DFT results

clean Ge(001) 2×1, reaction Si2H6(g) → Si2H5* + H* (dissociative adsorption; Si2H5 goes to the Sn atom and H to the Ge atom) at neighbouring atoms of two dimers in one row (bare Ge and bare Sn), 2.56 nm² slab cell; transition-state theory on HSE06-D3(BJ)//r²SCAN+rVV10 (remark: r2SCAN+rVV10 missed its lab check on barriers); log10 of the rate of crossing the barrier in s⁻¹ (from the gas at 1 Torr, per free site, 300 °C): 0.3; log10 of the rate of crossing the barrier in s⁻¹ (from the gas at 1 Torr, per free site, 400 °C): 0.5; log10 of the rate of crossing the barrier in s⁻¹ (from the gas at 1 Torr, per free site, 500 °C): 0.6; log10 of the rate constant of crossing the barrier in s⁻¹ (from the adsorbed state, 300 °C): 5.0; log10 of the rate constant of crossing the barrier in s⁻¹ (from the adsorbed state, 400 °C): 6.1; log10 of the rate constant of crossing the barrier in s⁻¹ (from the adsorbed state, 500 °C): 6.8
BaAu2In2 intermetallic (Pnma), r²SCAN geometry, b < a < c setting; DFT-PBEsol; mean Fermi velocity: 4.99 ×10⁵ m/s
a-TiO2 (4.1 OH/nm²), H2 adsorbed on a full inhibitor layer of trimethoxy(propyl)silane (bound by Si(nPr)(OMe)3 + H* → SiC5H13O2* + CH4O; 2.0 per nm²), lateral cell area: 1.46 nm²; optB88-vdW//r²SCAN+rVV10 (remark: r2SCAN+rVV10 missed its lab check on layers' densities and losses; one patch of a glass that a learned potential made); molecular adsorption energy (negative if bound): -0.10 eV
TiSi2 (Fddd), Ti vacancy, with a the shortest axis and c the longest; RPBE (remark: the same calculation in r2SCAN missed its lab check on diffusion in compounds); migration barrier (along a): 3.56 eV; activation energy of diffusion, formation plus migration (along a, stoichiometric crystal at 300 °C): 5.87 eV; migration barrier (along b): 3.56 eV; activation energy of diffusion, formation plus migration (along b, stoichiometric crystal at 300 °C): 5.87 eV; migration barrier (along c): 3.56 eV; activation energy of diffusion, formation plus migration (along c, stoichiometric crystal at 300 °C): 5.87 eV
one Co atom on free-standing pristine monolayer GaS, at the transition state for passing through; r²SCAN+rVV10; distance from the sheet's mid-plane: 1.12 Å; Bader charge of Co: 0.20 e; Hirshfeld moment of Co: 1.05 μB; net spin moment: 1 μB; shortest Co-Ga distance: 2.23 Å; shortest Co-S distance: 2.39 Å
amorphous Ga-Zn mixed oxide with a molar Ga-to-Zn ratio of 1:5, O atom (bonded to 1 Ga and 3 Zn; to 1 Ga and 2 Zn without the defect; 3.54 Å from the defect) at interstitial H (charge -1; as a hydroxyl; nearest metals Ga at 2.4 Å, Zn at 2.5 Å, Zn at 2.5 Å, Zn at 2.6 Å and Zn at 3.0 Å); LAK on r²SCAN geometries (remark: such values missed their lab check; a learned potential made the glass; it may ionize in a larger cell; metals trap two of the electrons, and in HSE06 such forms are almost never as stable as charge +1; includes a lasting rearrangement of the glass); quadrupole coupling C_Q of ¹⁷O: 1.63 MHz
Si DB with three O nearest neighbours near the interface of SiO2/4H-SiC, polar faces, 4.6 Å into the amorphous SiO2 from interface 1, the Si face, (0001), of 4H-SiC against SiO2, total charge 0, reaction: Si-H + HCl → Si-Cl + H2; r²SCAN+rVV10 + transition-state theory with a kT/h prefactor (remark: one path at one site in one model; not checked against measurements); log10 of the zero-point-corrected forward rate per second (at 125 °C): -5.5; log10 of the zero-point-corrected forward rate per second (at 400 °C): 2.3
Cs/1H-TaS2 free-standing monolayer with one S2 double vacancy, both S atoms of a column removed (one Cs atom), at its landing site; rev-vdW-DF2; Bader charge of Cs: 0.87 e; Hirshfeld moment of Cs: 0.00 μB; net spin moment: 0 μB; shortest Cs-Ta distance: 4.13 Å